According to r²SCAN, BaZr2N3 (space group P-3m1) (face: (0 1 2)) has a surface energy of the most stable (012) termination of 0.99 J/m² and a work function of the most stable (012) termination of 1.61 eV.

At the HSE06 level, Ag₃Mg₂TaO₆ (space group P6₃/mcm, no. 193) shows a theoretical band gap of 2.94 eV.

At the r2SCANh level, Ca15Zn4BeO20 (space group P1) shows a formation energy of -2.80 eV atom⁻¹.

At the HSE06+D3 level, CsKWS₄ (space group Pnma, no. 62) shows a formation energy of -1.07 eV atom⁻¹.

According to HSE06, beta-TaON (space group P21/c) has a theoretical band gap of 3.14 eV. Experiment gives it a band gap of 2.4 eV.

At the r²SCAN level, CrHf₂N₄ (space group R3m, no. 160) shows a shear elastic modulus of 100 GPa and an elastic modulus of 260 GPa.

At the r²SCAN level, HgIr₂S₅ (space group C2/m, no. 12) shows a theoretical smallest direct band-gap energy Eg,dir of 0.41 eV.

At the r²SCAN level, the Y₂MgCu₂(110) surface (space group P4/mbm, no. 127) shows a surface formation energy of 1.17 J/m².

According to r²SCAN, the Ac₃AlO₆(131) surface (space group Cmc2₁, no. 36) (remark: may be polar) has a surface formation energy of 1.09 J/m².

At the r²SCAN level, the (0001) surface of Mg3B4 (space group P63/mmc) shows a hydrogen adsorption energy calculated with the r²SCAN functional of -0.27 eV, a CH₃ adsorption energy (r2SCAN) of 0.63 eV and an atomic hydrogen adsorption energy minus CH₃ adsorption energy from the r²SCAN meta-GGA of -0.90 eV.

According to a learned potential, on a structure that the potential relaxed and DFT didn't, Zr₂Ti₂N₃ (space group P3₁21, no. 152) has a MLIP-relaxed volume (no DFT relaxation) of 12.27 A^3/atom, a MLIP formation energy (MLIP-relaxed structure, no DFT relaxation) of -1.613 eV atom⁻¹ and a ML-potential decomposition energy (negative if stable, structure relaxed by the potential and not by DFT) of 68 meV/atom.

According to r²SCAN, Co₄NiPt₄ (space group Cmcm, no. 63) has an incompressibility of 203 GPa.

According to HSE06, Ce₄PtO₉ (space group Fmmm, no. 69) has a theoretical band gap of 2.08 eV.

According to r2SCAN+rVV10, MgMo3S4 (space group P1) has an incompressibility of 86 GPa.

According to r2SCAN+rVV10, Li₆AcSb₃ (space group R3̄m, no. 166) has a minimum anti-site pair energy of 2.42 eV.

At the r²SCAN level, InAlCl4 (space group P212121) shows an incompressibility of 11 GPa.

At the r2SCAN+rVV10 level, Na2Zn2Al7P9 (space group R3m) shows a theoretical band gap of 1.45 eV.

At the r2SCAN+rVV10 level, VSiSe₃ (space group R3̄, no. 148) shows a volume per atom of 22.1 A^3/atom.

According to r2SCAN+rVV10, Na₂HfGeO₅ (space group Cmc2₁, no. 36) has a theoretical density of 5.37 g/cm^3 and an atomisation energy per atom of 5.62 eV atom⁻¹.

According to the study of a defect (r2SCAN, against HSE06's band edges, with one trapped carrier's self-interaction removed), aluminum incorporated on the titanium sublattice in Pb₃LaRhTi₃O₁₂ (space group R3, no. 146) has a defect formation energy (DFE) with EF at the center of the band gap, under defect-favoring growth conditions of -0.06 eV and an acceptor PL peak energy of 2.21 eV.

At the r²SCAN level, MgTi4S8 (space group F-43m) (remark: the magnetic order is undecided) shows a net magnetic moment μ of 0.00 μB/atom.

At the r2SCAN+rVV10 level, Ge₂MoO₆ (space group C2/m, no. 12) shows a formation energy of -1.96 eV atom⁻¹.

According to r²SCAN, the La₇Al₈ThO₂₄(112̄3) surface (space group R32, no. 155) has a surface formation energy of 1.57 J/m².

At the r²SCAN level, the Fe₂Co₃Ga(112̄0) surface (space group P3̄m1, no. 164) shows a surface formation energy of 2.44 J/m².